{"formula": "O4 Ru1 W1 (100)", "sg": "Cmmm", "case": "film 6.8 angstroms in thickness", "xc": "GGA-PBE", "WF [eV]": 5.51}
{"formula": "S4 Sn1 Ti1", "sg": "P2/m", "case": "Ta replacing Ti (Ta_Ti), substitution level 1/4", "xc": "rev-vdW-DF2", "remark": "doubtful: the average over energy may be far from the value at the Fermi level itself, and can even change the other way", "DOS near EF (about ±0.4 eV) [states/eV per atom]": 0.213}
{"formula": "w-aluminum nitride (10-10)", "case": "film 10.8 angstroms in thickness", "xc": "HSE06@PBE", "electron affinity [eV]": 2.64, "experimental value": "AlN (wurtzite, P63mc): electron affinity 1.9 eV (298 K)"}
{"formula": "Ca1 F1 I1 (11-20)", "sg": "P63/mmc", "case": "film 11.0 angstroms in thickness", "xc": "GGA-PBE", "computed E_gap [eV]": 3.70}
{"formula": "NiAs-type PtSn (11-20)", "sg": "P63/mmc", "case": "film 6.2 angstroms in thickness", "xc": "GGA-PBEsol", "E_surf [J m⁻²]": 1.20}
{"formula": "H6 Pb1 Sn1 Zr2", "sg": "Amm2", "xc": "GGA-PBEsol", "DOS near EF (about ±0.4 eV) [states/eV per atom]": 0.207}
{"formula": "CdI2-type magnesium bromide", "case": "2D slab, N = 4 layers", "xc": "PBE+D3(BJ)", "VBM depth below vacuum [eV]": 7.28}
{"formula": "4H-zinc sulphide", "sg": "P63mc", "case": "neutral S vacancy (V_S) (site 2 of 2), biaxial ε∥ = +2.4% on (0001), 32 atoms/cell", "xc": "GGA-PBE", "mean radial shift ⟨Δr⟩ of the defect's first neighbours (negative if inward) [Å]": -0.086, "max. displacement of host atoms [Å]": 0.663}
{"formula": "Br6 Gd1 Na3", "sg": "R3", "case": "neutral Na vacancy (V_Na) (site 3 of 3), 30-atom cell, μi = μi(pure element)", "xc": "MACE-MPA-0 (machine-learned potential)", "defect formation enthalpy ΔHf [eV]": 2.93}
{"formula": "Pd1 Pt3 (111)", "sg": "Pm-3m", "case": "film 4.6 angstroms in thickness", "xc": "GGA-PBE", "mean nearest-neighbor separation [Å]": 2.761, "distance between the top and bottom atomic planes of the slab [Å]": 2.643, "minimum atomic pair distance r_min [Å]": 2.746}
{"formula": "C3 Si1 (11-20)", "sg": "R3m", "case": "film 5.7 angstroms in thickness", "xc": "GGA-PBE", "electron affinity [eV]": 4.58}
{"formula": "GaAlO3", "sg": "R3", "case": "Cl substituting for O (site 2 of 2), 1 in 24", "xc": "GGA-PBEsol", "ΔE_sub [eV]": 5.52}
{"formula": "diamond cubic silicon (110)", "case": "H-terminated 5.8 Å slab", "xc": "HSE", "computed E_gap [eV]": 2.17, "experimental value": "bulk Si (diamond structure, Fd-3m): band gap 1.1 eV (0 K)"}
{"formula": "TiTaGe2Si2", "sg": "C2", "case": "(100) surface, 6.4 Å film", "xc": "GGA-PBEsol", "DOS near EF (about ±0.2 eV) [states/eV per atom]": 0.544}
{"formula": "Sn1 Te2 Zn1", "sg": "R3m", "case": "2D slab, 1-layer", "xc": "TPSS", "remark": "doubtful", "VBM depth below vacuum [eV]": 4.81}
{"formula": "Ca1 Sn1 Te2", "sg": "P4/mmm", "xc": "PET-MAD-S 1.6 (machine-learned potential)", "K0 [GPa]": 41}
{"formula": "Al1 As3 Ga2 (11-20)", "sg": "P3m1", "case": "film 6.0 angstroms in thickness", "xc": "PBE+D3", "computed lowest direct bandgap [eV]": 0.558}
{"formula": "tetragonal rutile stannic oxide (001)", "case": "film 8.1 angstroms in thickness", "xc": "DFT-LDA", "VBM depth below vacuum [eV]": 6.50, "experimental value": "SnO2 (P42/mnm): ionisation energy 7.9 eV (valence band maximum relative to vacuum)"}
{"formula": "carbon", "case": "2D slab", "xc": "HSE", "remark": "doubtful", "WF [eV]": 4.27}
{"formula": "Ge2 Pd3 Pt1 Si2", "sg": "Pm", "xc": "GGA-PBE", "enthalpy of formation [eV atom⁻¹]": -0.49}
{"formula": "NiAs-type SnCu", "xc": "DFT-LDA", "enthalpy of formation [eV atom⁻¹]": -0.07}
{"formula": "Al1 Ga1 N2 (11-20)", "sg": "P3m1", "case": "film 6.3 angstroms in thickness", "xc": "PET-OMat-S (machine-learned potential)", "E_surf [J m⁻²]": 1.93}
{"formula": "Al4 B2 O1", "sg": "Cm", "xc": "MACE-MPA-0 (machine-learned potential)", "enthalpy of formation [eV atom⁻¹]": -0.39}
{"formula": "Al1 As2 Ga1", "sg": "Cm", "xc": "GGA-PBEsol", "average volume per atom [Å³/atom]": 23.0}